Simulation summary

GaAl(PO<sub>4</sub>)<sub>2</sub> [C2]; at 0 K, r2SCAN; largest clamped electro-optic coefficient: 0.81 pm/V; maximum clamped n³r/ε (ε along the applied field): 0.66 pm/V; clamped (n³r)_max: 2.9 pm/V
SbO<sub>2</sub>(OH) [Fdd2]; at 0 K, r2SCAN; largest clamped electro-optic coefficient: 0.47 pm/V; maximum clamped n³r/ε (ε along the applied field): 0.31 pm/V; clamped (n³r)_max: 2.3 pm/V
Na<sub>2</sub>SnGeBr<sub>6</sub> [R3]; at 0 K, r2SCAN+rVV10; largest clamped electro-optic coefficient: 41.45 pm/V; maximum clamped electro-optic figure of merit n³r: 323.3 pm/V; maximum clamped electro-optic figure of merit n³r/ε (ε along the field): 30.33 pm/V
Ag<sub>2</sub>GeS<sub>3</sub> [Cmc2<sub>1</sub>]; at 0 K, r2SCAN+rVV10; largest clamped electro-optic coefficient: 4.72 pm/V; clamped (n³r)_max: 100.0 pm/V; maximum clamped n³r/ε (ε along the applied field): 9.55 pm/V
RbWSbO<sub>6</sub> [Ima2]; at 0 K, r2SCAN; largest clamped electro-optic coefficient: 14.39 pm/V; clamped (n³r)_max: 109.8 pm/V; maximum clamped n³r/ε (ε along the applied field): 5.53 pm/V
Sr<sub>2</sub>SnSe<sub>3</sub> [Imm2]; at 0 K, r2SCAN+rVV10; largest clamped electro-optic coefficient: 97.90 pm/V; clamped (n³r)_max: 2929.3 pm/V; maximum clamped n³r/ε (ε along the applied field): 69.18 pm/V
PbCO3 [R3m]; at 0 K, r2SCAN+rVV10; largest clamped electro-optic coefficient: 6.70 pm/V; maximum clamped electro-optic figure of merit n³r: 62.3 pm/V; maximum clamped electro-optic figure of merit n³r/ε (ε along the field): 3.10 pm/V
alpha-LiSiON; at 0 K, r2SCAN; largest clamped electro-optic coefficient: 1.47 pm/V; clamped (n³r)_max: 9.0 pm/V; maximum clamped n³r/ε (ε along the applied field): 1.07 pm/V
alpha-CaAlF<sub>5</sub> [C2/c]; at 0 K, the Pockels tensor; largest clamped electro-optic coefficient: 0.00 pm/V; maximum clamped electro-optic figure of merit n³r/ε (ε along the field): 0.00 pm/V; maximum clamped electro-optic figure of merit n³r: 0.00 pm/V
Li<sub>3</sub>SbS<sub>4</sub> [Pmn2<sub>1</sub>]; at 0 K, r2SCAN; largest clamped electro-optic coefficient: 2.70 pm/V; clamped (n³r)_max: 23.4 pm/V; maximum clamped n³r/ε (ε along the applied field): 3.53 pm/V
Cd(OH)Br [P6<sub>3</sub>mc]; at 0 K, r2SCAN+rVV10; largest clamped electro-optic coefficient: 7.91 pm/V; maximum clamped electro-optic figure of merit n³r: 56.1 pm/V; maximum clamped electro-optic figure of merit n³r/ε (ε along the field): 8.11 pm/V
Cs<sub>2</sub>Ta<sub>3</sub>TcO<sub>12</sub> [R3m]; at 0 K, r2SCAN; largest clamped electro-optic coefficient: 28.84 pm/V; maximum clamped electro-optic figure of merit n³r: 329.3 pm/V; maximum clamped n³r/ε (ε along the applied field): 9.93 pm/V